Simulation summary

Compound & Space group & System & Theory & Result \\
\hline
Rb2TcCl2I4 & C2/m & (110) surface, 18.3 Å film & DFT-r2SCAN & work function 5.44 eV \\
beryllium zinc telluride (BeZnTe2) & P3m1, No. 156 & (11-20) slab, 8.2 Å thick layer & DFT-PBEsol & electron affinity 3.31 eV \\
Pd4Ag3Ga & I4/mmm & (100) surface, 8.3 Å film & DFT-r2SCAN & work function 4.53 eV \\
stannite-type Cu2CdSnSe4 & - & substitutional Al impurity at the Sn site, site fraction 1/4 & DFT-PBEsol & substitution energy -1.05 eV \\